Simulation summary

formula	system	method	remark	result
S/Ag(111) with 13.9 S atoms nm⁻² adsorbed on the originally clean surface	reaction S(g) → S(surface), in-plane supercell area: 0.86 nm2	RPBE//r2SCAN+rVV10	r2SCAN+rVV10 missed its lab check; a rebuilt layer, which a real surface needn't reach	mean ΔE_rxn from zero up to this coverage -2.92 eV
initially clean GaAs(110) with 6.7 adsorbed HCl molecules per nm²	reaction HCl(g) → HCl(surface, split or whole), in-plane supercell area: 1.35 nm2	rev-vdW-DF2//r2SCAN+rVV10	r2SCAN+rVV10 missed its lab check on metals; a rebuilt layer, which a real surface needn't reach	mean ΔE_rxn from zero up to this coverage -0.89 eV; mean ΔE_rxn from 4.4 nm⁻² up to this coverage -0.18 eV
initially clean TiO₂-terminated tetragonal SrTiO₃(001) slab with 0.8 HF per square nanometre adsorbed	reaction HF(g) → HF(surface, split or whole), in-plane supercell area: 1.21 nm2	r2SCAN+rVV10	not checked against measurements	mean ΔE_rxn from zero up to this coverage -2.10 eV
F-exchanged OH,H-co-terminated Ge(100)-(2×1) (one OH and one H per dimer, every OH on the same side of the row) with 0.8 OH per nm² converted to F	reaction OH(surface) + 1/2 F2(g) → F(surface) + 1/2 O2(g) + 1/2 H2(g), in-plane supercell area: 1.28 nm2	HSE06//r2SCAN+rVV10	r2SCAN+rVV10 missed its lab check on metals	mean ΔE_rxn from zero up to this coverage -0.58 eV
initially clean cubic TaN(100) after adsorption of 15.6 H atoms per nm²	reaction 1/2 H2(g) → H(surface), in-plane supercell area: 0.77 nm2	rev-vdW-DF2//r2SCAN+rVV10	not checked against measurements; a rebuilt layer, which a real surface needn't reach; r2SCAN+rVV10's magnetism here may be an artefact; the slab may be too thin; the starting surface has a lower form	mean ΔE_rxn from zero up to this coverage -0.32 eV; mean ΔE_rxn from 10.4 nm⁻² up to this coverage -0.47 eV
Cl-covered InP(110) at a coverage of 2.7 Cl atoms/nm², starting from the clean surface	reaction HCl(g) → Cl(surface) + 1/2 H2(g), in-plane supercell area: 1.47 nm2	r2SCAN+rVV10	this method missed its lab check on metals; a rebuilt layer, which a real surface needn't reach	mean ΔE_rxn from zero up to this coverage -1.10 eV
TiSi₂(C54)(001), rearranged from the bare surface, at 3.8 adsorbed N per nm²	reaction NH3(g) → N(surface) + 3/2 H2(g), in-plane supercell area: 1.57 nm2	RPBE//r2SCAN+rVV10	not checked against measurements; a rebuilt layer, which a real surface needn't reach	mean ΔE_rxn from zero up to this coverage -0.25 eV
4H-SiC(112̄0) with 22.4 H per nm² adsorbed onto the initially bare surface	reaction 1/2 H2(g) → H(surface), in-plane supercell area: 1.07 nm2	HSE06//r2SCAN+rVV10	r2SCAN+rVV10 missed its lab check on metals; a rebuilt layer, which a real surface needn't reach	mean ΔE_rxn from zero up to this coverage -0.83 eV; mean ΔE_rxn from 18.7 nm⁻² up to this coverage 0.11 eV
anatase TiO₂(001) fluorinated with 4.7 terminal F nm⁻², with 0.8 O nm⁻² each exchanged for 2 F	reaction O(surface) + 2 HF(g) → 2 F(surface) + H2O(g), in-plane supercell area: 1.28 nm2	r2SCAN+rVV10	not checked against measurements; a rebuilt layer, which a real surface needn't reach	mean ΔE_rxn from zero up to this coverage -1.57 eV
hydroxylated bixbyite Y2O3(111), with 3.1 bridging OH per nm², after replacing 2.1 OH per nm² by Br	reaction OH(surface) + 1/2 Br2(g) → Br(surface) + 1/2 O2(g) + 1/2 H2(g), 1.94 nm² cell	r2SCAN+rVV10	not checked against measurements	mean ΔE_rxn from zero up to this coverage 0.94 eV
I/Rh(111) with 12.1 I atoms nm⁻² adsorbed on the originally clean surface	reaction I(g) → I(surface), in-plane supercell area: 0.75 nm2	RPBE//r2SCAN+rVV10	r2SCAN+rVV10 missed its lab check; a rebuilt layer, which a real surface needn't reach; r2SCAN+rVV10's magnetism here may be an artefact	mean ΔE_rxn from zero up to this coverage -1.47 eV
β-Si₃N₄(101̄0) (bare starting surface) after loss of 3.0 N/nm² and uptake of 3 Br per N lost	reaction N(surface) + 3 HBr(g) → 3 Br(surface) + NH3(g), in-plane supercell area: 1.32 nm2	HSE06//r2SCAN+rVV10	not checked against measurements; a rebuilt layer, which a real surface needn't reach; this coverage is unstable against its neighbours, or a lower structure was missed	mean ΔE_rxn from zero up to this coverage -3.68 eV; mean ΔE_rxn from 2.3 nm⁻² up to this coverage -1.56 eV
silicon (100)-(2×1) with a single bromine on each dimer atom, after 3.4 Br per nm² are replaced by fluorine	reaction Br(surface) + HF(g) → F(surface) + HBr(g), in-plane supercell area: 1.18 nm2	rev-vdW-DF2//r2SCAN+rVV10	r2SCAN+rVV10 missed its lab check on metals	mean ΔE_rxn from zero up to this coverage -0.12 eV; mean ΔE_rxn from 1.7 nm⁻² up to this coverage -0.10 eV
rearranged form of fluorinated α-Al2O3(1-102), with terminal F and bridging F, after replacing 1.6 O per nm² by 2 F each	reaction O(surface) + 2 HF(g) → 2 F(surface) + H2O(g), in-plane supercell area: 1.22 nm2	HSE06//r2SCAN+rVV10	not checked against measurements; a rebuilt layer, which a real surface needn't reach	mean ΔE_rxn from zero up to this coverage -1.60 eV; mean ΔE_rxn from 0.8 nm⁻² up to this coverage -2.01 eV
I/Nb(110) with 1.1 I atoms nm⁻² adsorbed on the originally clean surface	reaction HI(g) → I(surface) + 1/2 H2(g), in-plane supercell area: 0.92 nm2	rev-vdW-DF2//r2SCAN+rVV10	r2SCAN+rVV10 missed its lab check	mean ΔE_rxn from zero up to this coverage -2.92 eV